compound & symmetry & system & functional & remark & result \\
\hline
B3As2Sb & P3m1 & - & PET-OMAD-S (machine-learned potential) & - & bulk elastic modulus 120 GPa \\
L12 Pt$_{3}$Zn & Pm$\bar{3}$m & lattice parameters set to CoPt$_{3}$ values & r2SCAN & - & minimum optical phonon frequency ω$_{min}$ at the Γ point (imaginary modes negative) 113.1 cm^-1 \\
ilmenite-type magnesium titanium trioxide & - & -3% [0001] uniaxial strain & PBEsol & - & E$_{strain}$ 7.052 meV/atom; stress along the uniaxial loading direction (positive for tension) -7.070 GPa \\
Zn$_{2}$NiCo$_{3}$Sc$_{6}$ & I4mm & - & r2SCAN & - & net spin moment 0.15 μB/atom \\
Sr3Al2O6 & I4/mmm & +0.8% biaxial strain in the (001) plane & r2SCAN & - & a 3.781 Å; lattice parameter c 20.13 Å; density ρ 4.764 g/cc; average nearest-neighbor distance 2.040 Å; shortest O–X distance (X in the first shell) 1.791 Å; longest O–X distance (X = first-shell neighbor) 1.926 Å \\
FeCo2NiN & P4/mmm & on the lattice of FeCo2PdN & HSE06 & - & net spin moment 1.46 μB/atom \\
MgNbTi & Imm2 & - & PBEsol & - & room-temperature resistivity 26.2 uOhm cm \\
AlZn$_{2}$AgSe$_{3}$S & Cm & - & HSE06 & doubtful: it includes the strain energy of another functional's geometry & excess enthalpy over a mechanical mixture of I$\bar{4}$2m AgZn$_{2}$AlSe$_{4}$ and I$\bar{4}$2m AgZn$_{2}$AlS$_{4}$ 4.175 meV/atom \\
FeB-type titanium monosilicide & - & - & SevenNet-0 (machine-learned potential) & - & V/N 14.9 Å3/atom \\
Al$_{2}$GaInP$_{2}$Sb$_{2}$ & P2 & under biaxial strain of +2.4% in the (001) plane, other dimensions fixed & HSE06 & - & calculated band-gap energy 0.78 eV \\
Al$_{2}$K$_{2}$Se$_{3}$S & P1 & - & PBEsol & doubtful: two programs disagree under PBEsol & m$_{h}$* (harmonic average over directions) 2.128 mₑ \\
WZrO$_{4}$ & Pc & - & PET-MAD-S 1.6 (machine-learned potential) & - & V/N 11.1 Å3/atom \\
Cu$_{4}$ZrMg & F$\bar{4}$3m & - & WC & - & ΔE$_{f}$ -0.17 eV/atom \\
VTaN$_{2}$ & P31m & - & HSE06 & doubtful & calculated band-gap energy 0.28 eV \\
SnHgSe & Cmme & - & rVV10 & - & θ$_{D}$ from elastic constants 133.2 K \\
NbHfCN & Pmma & - & HISS & - & density of states within about 0.2 eV of the Fermi energy 0.188 states/eV per atom \\